PBEsol+DMFT run on ScVF6 (space group Fm-3m) finished: largest persistent d-electron local moment in the paramagnet = 1.959 Bohr magnetons, largest instantaneous d-shell magnetic moment = 2.079 Bohr magnetons
DFT (LDA) run on MgTi2Sn (space group P4/mmm) finished: N(E) within ~0.4 eV of EF = 1.070 states/eV per atom
HISS run on Sc4Pt2AgZn (space group R-3m), (11-20) surface, 7.0 Å film finished: theoretical band gap = 0.00 eV
DFT-r2SCAN run on Mn2Fe3Co (space group P3m1) finished: N(E) within ~0.4 eV of EF = 0.938 states/eV per atom, spin polarization near EF = 33.33 %, maximum atom-resolved spin moment = 2.614 Bohr magnetons